r2SCAN+rVV10 predicts that the reaction Si-Si + H2 → Si-H + H-Si of one molecule with one Si-Si bond in amorphous H12Si108 (a-Si:H, 10 at.% H) (at one 2.36 Å bond picked as typical, with the attacked Si bonded to 4 Si, and the leaving Si to 4 Si at angles of 88°, 102° and 111° to the bond, in the product) (remark: a learned potential made the glass; other bonds change too) has a distance between the attacked and leaving Si atoms of 3.21 Å, a r(Si_attacked–H_mol) for the molecule's attacking atom of 1.61 Å, an attacking hydrogen–transferred hydrogen separation of 2.42 Å and a separation between the departing silicon and the hydrogen being transferred of 1.54 Å. r2SCAN+rVV10 gives the reaction Si-Si + HCl → Si-Cl + H-Si of one molecule with one Si-Si bond in a-SiC:H (42 at.% H, Si40C44H60) (at one 2.39 Å bond picked as typical, with the attacked Si bonded to 1 H, 2 C and 1 Si, and the leaving Si to 2 C and 2 Si at angles of 95°, 115° and 130° to the bond, in the product) (remark: the glass is a bond-switching model) a distance between the attacked and leaving Si atoms of 4.20 Å, a Si(attacked)–Cl(molecule) distance of 2.05 Å, a separation between the incoming molecule's Cl and the transferred H of 2.41 Å and a separation between the departing silicon and the hydrogen being transferred of 1.49 Å. r2SCAN+rVV10 gives the reaction Si-Si + HF → Si-F + H-Si of one molecule with one Si-Si bond in amorphous Si52N56H16 (a model of Si-rich SiN:H at 13 at.% H concentration) (at one 2.44 Å bond picked for a low product, with the attacked Si bonded to 3 N and 1 Si, and the leaving Si to 3 N and 1 Si at angles of 90°, 114° and 119° to the bond, with the molecule beside it, before it reacts) (remark: the glass is a bond-switching model) a distance between the attacked and leaving Si atoms of 2.48 Å, a Si(attacked)–F(molecule) distance of 2.75 Å, a separation between the incoming molecule's F and the transferred H of 1.09 Å and a separation between the departing silicon and the hydrogen being transferred of 3.53 Å. r2SCAN+rVV10 predicts that the reaction Si-Si + NH3 → Si-NH2 + H-Si of one molecule with one Si-Si bond in a-SiOₓ (x = 1.5, Si44O66 model) (at one 2.42 Å bond picked for a low transition state, with the attacked Si bonded to 2 O and 2 Si, and the leaving Si to 2 O and 2 Si at angles of 101°, 105° and 125° to the bond, in the product) (remark: the glass is a bond-switching model) has a distance between the attacked and leaving Si atoms of 3.66 Å, a Si(attacked)–N(molecule) distance of 1.71 Å, a separation between the incoming molecule's N and the transferred H of 2.46 Å and a separation between the departing silicon and the hydrogen being transferred of 1.48 Å. r2SCAN+rVV10 gives the reaction Si-Si + HF → Si-F + H-Si of one molecule with one Si-Si bond in a-SiOₓ (x = 1.75, Si40O70 model) (at one 2.35 Å bond picked for a low product, with the attacked Si bonded to 3 O and 1 Si, and the leaving Si to 3 O and 1 Si at angles of 106°, 111° and 113° to the bond, in the product) (remark: the glass is a bond-switching model) a distance between the attacked and leaving Si atoms of 3.94 Å, a Si(attacked)–F(molecule) distance of 1.58 Å, a separation between the incoming molecule's F and the transferred H of 4.32 Å and a separation between the departing silicon and the hydrogen being transferred of 1.47 Å.